triclinic ordered Hf0.5ZrTi0.5MoO6 (P1) by SCAN+rVV10 (remark: doubtful: it includes the strain energy of another functional's geometry) → enthalpy of formation -3.1 eV per atom
Al3B2As5 (Imm2), (100) surface, 3.7 Å film by GAM → surface energy σ 0.4 J m⁻²
monoclinic ordered Sn0.5Ge0.5SSe (P21/m) by rVV10 → frequency of the lowest Γ-point optical mode (negative values denote imaginary frequencies) 26.82 cm^-1
hexagonal ordered Ba0.5Sr0.5O (P-6m2), (11-20) surface, film thickness 9.1 Å by r2SCAN+D3(BJ) → theoretical minimum vertical band gap 1.309 eV